Calculated properties

compound; symmetry; system; theory; remark; calculated bandgap [eV]; experiment
Al3P2Bi; P-4m2; on the lattice of Al3P2Sb; r2SCAN0; -; 1.46; -
Ag3TaS3Se; R3m; -; r2SCANh+SOC; -; 2.59; -
InGaPAs; P3m1; +1.6% biaxial strain parallel to (10-10), zero out-of-plane strain; PBEsol+D3(BJ); -; 0.00; -
Pb2TiSe2S2; Fmm2; at the lattice parameters of Cd2TiSe2S2; hybrid DFT (HSE06); -; 0.00; -
SrCd2O3; P-3m1; -; DD-r2SCANH; -; 2.70; -
LiSrAs; P4/nmm; at the lattice parameters of LiSrP; SCAN; -; 1.02; -
NbMo3CN; Imm2; -; hybrid DFT (HSE06); -; 0.00; -
Cd4BeSe2Te3; Imm2; -; r2SCAN0; -; 2.42; -
WRuCu2; I-4m2; -; TASK; -; 0.00; -
YGaAl3N5; Imm2; (100) plane strained biaxially by +1.5%; DFT (r2SCAN); -; 2.39; -
tetragonal WO3; P4/ncc; +2% biaxial strain in the (001) plane, other dimensions held; HISS; -; 2.34; unstrained WO3 (phase not stated): band gap 2.7 eV (indirect, approximate)
TiRuCoGa; F-43m; at 4 gigapascals; hybrid DFT (HSE06); doubtful; 0.46; -
SrCaAuAl; Amm2; at the lattice parameters of SrCaAuZn; HSE12; -; 0.00; -
VMoSSe3; P3m1; -; PBEsol+SOC; -; 0.00; -
strontium hexafluoroplumbate(IV); R-3; +2.25% shear deformation between [1-100] and [11-20]; DD-r2SCANH+SOC; -; 9.91; -
mercuric cyanamide; P2_1/c; (010) plane strained biaxially by -3%; hybrid DFT (HSE06); -; 3.05; -
Mg5ZnSe2Te4; P3m1; -; vdW-DF-C09; -; 1.69; -
Pd2Ga2Ge; P-3m1; -; DFT (LDA); -; 0.00; -
BaSiP2O8; C2/m; -; B3LYP; -; 7.70; -
Pb5SSe4; R3m; at the lattice parameters of Hg5SSe4; GW (G0W0 from r2SCAN); -; 0.39; -
Sr4As2HBr; R-3m; -; DFT (r2SCAN); -; 1.81; -
YNbN2; P63/mmc; -; hybrid DFT (HSE06); -; 0.27; -
Ta3MoAu2; Amm2; -; hybrid DFT (HSE06); -; 0.00; -
Sr2CaZn2P4; C2/m; -; r2SCAN50; doubtful; 2.66; -
MnCdZnO3; P-3m1; at the lattice parameters of MgCdZnO3; DFT (r2SCAN); -; 0.00; -
Li2NaInCl6; R3; -; CAM-B3LYP; -; 8.10; -
Al5PAs2Sb2; R3m; -; hybrid DFT (HSE06); -; 1.24; -
MgCu2SnTe3Se; Cm; -; DFT-PBEsol; doubtful: the gap is so narrow that the bands may be crossed or inverted; 0.07; -
TaRhSn; F-43m; +4.5% biaxial strain parallel to (001), zero out-of-plane strain; LDA+SOC; -; 0.71; -
Y3Se2SF3; R32; -; hybrid DFT (HSE06); -; 2.48; -
Rb2HgGeSe4; I-42m; -; M06-SX; -; 2.81; -
strontia; P6_3/mmc; -; PBEsol+D3(BJ); -; 2.94; SrO (phase not stated): band gap 5.7 eV (indirect, approximate)